First-principles data

According to r2SCAN, Sr2Cu6P3 in P-62m, hexagonal has a formation energy from the elements of -0.51 eV atom⁻¹.